Simulation summary

compound & symmetry & theory & ρλ product along the least favorable axis [×10⁻¹⁶ Ω m²] \\
\hline
Fe3Nb2Pt & P63/mmc, No. 194 & r2SCAN & 26.7 \\
Ge3In3Y2 & Pmmm, No. 47 & r2SCAN & 12.4 \\
Zr6RuTe2 & P-62m & r2SCAN & 41.5 \\
IrIn6Ge2 & P-62m & r2SCAN & 22.7 \\